Calculated properties

At the PBEsol level, Fe incorporated on the Ti sublattice in NiAs-type titanium monoselenide (1 in 18) shows a density of states within about 0.4 eV of the Fermi level of 0.663 states/eV per atom, a spin polarisation near the Fermi level of -2.27 %, a net spin moment of the cell of 2.799 μB and a largest spin moment on one atom of 2.582 μB.
At the PBEsol level, a neutral Li-on-Rh antisite defect in Li₂CuRhO₄ (P2/m) (32-atom cell) shows a density of states within about 0.4 eV of the Fermi level of 0.467 states/eV per atom, a spin polarisation near the Fermi level of -18.70 %, a net spin moment of the cell of 3.243 μB and a largest spin moment on one atom of 0.592 μB.
According to rVV10, Sb incorporated on the Te sublattice in TaWS₂Te₂ (P6̄m2) (1 in 8) has a density of states within about 0.4 eV of the Fermi level of 0.565 states/eV per atom.
According to vdW-DF, Y₂Cu₄AlGe₃ (P4̄m2) has a density of states within about 0.4 eV of the Fermi level of 0.329 states/eV per atom.